Computed values

* Zn5VTi4 (Pmmm, no. 47): r2SCAN plasma energy ħω_p 3.10 eV, √⟨v_F²⟩ 3.24 ×10⁵ m/s, product of resistivity and mean free path 18.8 ×10⁻¹⁶ Ω m², ωp,min 2.91 eV, maximum plasma energy ħω_p 3.44 eV, resistivity–mean free path product along the best axis 16.3 ×10⁻¹⁶ Ω m²
* hexagonal NiMnGe (P63/mmc, no. 194): r²SCAN+SOC orbital moment of Mn for c-axis magnetisation 0.013 μ_B, orbital moment of Ge for c-axis magnetisation 0.000 μ_B, orbital moment of Mn for a-axis magnetisation 0.010 μ_B, orbital moment of Ge for a-axis magnetisation 0.002 μ_B
* Zr6BCl14 (Cmce, no. 64): r2SCAN ΔE to next VB (same spin) 0.00 eV
* Cu2GaAlO4 (P-3m1), Si on Al's site, in the growth that favours it most: r²SCAN with HSE06 band edges E_form at the VBM (q = +1) 0.47 eV